First-principles data

With r²SCAN, we obtain for Ga4Ru3 (C2/m, No. 12) (remark: doubtful: it includes the strain energy of another functional's geometry) a formation energy of -0.1 eV per atom.
With PBE+D3(BJ), we obtain for neutral Ga_Al in AlGa5As6 (R3, No. 146) (vs. pure elements, 48 atoms/cell) (remark: doubtful: it includes the strain energy of another functional's geometry) a formation energy of 0.2 eV.
Calculations on the (110) surface of NiCo2Fe3 (P4/mmm, No. 123) (4.0 Å thin film) with PBEsol yield a work function of 4.9 eV.
Calculations on the (0001) surface of Ti2O3 (titanium sesquioxide) (R-3c, No. 167) (9.2 Å thin film) with PBE yield a density of states within about 0.2 eV of the Fermi level of 0.985 states/eV per atom.
Calculations on a free-standing 2D crystal of ordered Sn0.25Ge0.75Se (P21/m, No. 11) (2 monolayers) with r2SCAN+rVV10 yield an ionization potential of 4.8 eV.
With PBE, we obtain for the (010) surface of InAlSc4N6 (C2/m, No. 12) (14.1 Å thin film) an ionization potential of 3.4 eV.
With PBE, we obtain for the (100) surface of Cu3Ti-type SnCu3 (6.4 Å thin film) (remark: doubtful: it includes the strain energy of another functional's geometry) a surface energy of 1.0 J/m².
With PBEsol, we obtain for the (10-10) surface of MnCrTe2 (P-3m1, No. 164) (3.5 Å thin film) a net magnetic moment of 1.9 μB per atom.
With r²SCAN, we obtain for N_O (next to 3 In and 1 Zn) in In4ZnCdO8 (F-43m, No. 216) (doped with 12.5% nitrogen) (remark: doubtful) a largest spin moment on one atom of 0.506 μB.
With r2SCAN+rVV10, we obtain for the (0001) surface of InScO3 (R-3, No. 148) (18.9 Å thin film) an ionization potential of 6.4 eV.
Calculations on a free-standing 2D crystal of Sn3HfSe8 (P-3m1, No. 164) (3 monolayers) with PBE+D3(BJ) yield an ionization potential of 6.0 eV.
With r2SCAN+SOC, we obtain for ThAl3 (P63/mmc) a density of states within about 0.4 eV of the Fermi level of 0.464 states/eV per atom.
With r²SCAN, we obtain for InGa3P2Sb2 (Fmm2) (remark: doubtful: it includes the strain energy of another functional's geometry) a formation energy of -0.3 eV per atom.
With PBEsol, we obtain for the (110) surface of MoGeSi (I4mm) (4.6 Å film) a density of states within about 0.2 eV of the Fermi level of 0.755 states/eV per atom.
Calculations on NbTaAsP (Imm2, No. 44) with r²SCAN yield a density of states within about 0.2 eV of the Fermi level of 0.152 states/eV per atom and a mean Fermi velocity of 3.380 10⁵ m/s.
Calculations on S (sulphur) (P4/mmm, No. 123) with PBE yield a lattice constant a of 2.606 Å, a lattice constant c of 2.538 Å, a density of 3.089 g/cm³, a mean distance to the nearest neighbour of 2.538 Å and a mean distance from S to its 6 nearest neighbours of 2.583 Å. Measurements on S (rhombic α, Fddd) find a density of 2.07 g/cm³ (293 K).
Calculations on the (010) surface of Cd2ZnMg3Te6 (Cm, No. 8) (20.4 Å thin film) with PBEsol yield an ionization potential of 5.5 eV.
With PBE, we obtain for a neutral H interstitial in ZrTaCN (R3m) (28-atom cell, from the pure elements) a formation energy of 1.6 eV.
With PBEsol, we obtain for neutral Vac_S in a sheet of ordered GeS0.5Se0.5 (supercell size: 32 atoms) an ionization potential of 4.4 eV.
Calculations on neutral Vac_Ge (site 5 of 5) in ordered Si0.5Ge2.5N4 (Cc, No. 9) (vs. pure elements, 28 atoms/cell) with PET-OMat-S (machine-learned potential) yield a formation energy of 8.9 eV.
Calculations on the (0001) surface of α-zirconium (10.2 Å thin film) with r²SCAN yield a work function of 4.3 eV. Experimentally, Zr (P63/mmc) has a work function of 4.21 eV (polycrystal, thermionic).
Calculations on Ge_Si (10-fold site) in PdRuSi4 (R-3m, No. 166) (substituted fraction x = 1/16) with LDA yield a density of states within about 0.4 eV of the Fermi level of 0.368 states/eV per atom.
Calculations on a free-standing 2D crystal of ordered Si0.75Ge0.25C with GFN1-xTB (tight binding) yield a calculated band gap of 2.7 eV.
Calculations on AlTlNi6N2 (P4/mmm, No. 123) with PBEsol yield a bulk modulus of 207 GPa.